Computed values

compound & symmetry & case & theory & result \\
\hline
CdHgSeTe & P3m1 & (11-20) facet, film thickness 11.4 Å & GGA-PBE & computed VBM–CBM gap 0.8 eV \\
Cu3Pt & Pm-3m & - & EAM (force field) & Voigt–Reuss–Hill shear modulus 51.69 GPa; modulus of elasticity (Hill average) 140.2 GPa; stiffness matrix element C11 196.3 GPa; stiffness matrix element C12 146.4 GPa; stiffness matrix element C44 83.77 GPa \\